Computed values

At the HSE12s level, Al<sub>4</sub>Co<sub>8</sub>ScZr<sub>3</sub> (Pm-3m) (remark: doubtful) shows an average volume per atom of 15.5 A^3/atom.
At the PET-OMat-S (machine-learned potential) level, B<sub>2</sub>NiRh<sub>3</sub> (C2/m) shows a compression modulus of 212 GPa.
According to HISS, substitutional Al on the Zn site in CuPd<sub>9</sub>Zn<sub>2</sub> (P4/mmm) (1 in 8) has a DOS near E<sub>F</sub> (about ±0.4 eV) of 0.577 states/eV per atom.
At the PBEsol level, substitutional Mn on the Si site in B20 cobalt monosilicide (P2<sub>1</sub>3) (1 in 16) (remark: doubtful) shows a substitution energy of 1.91 eV.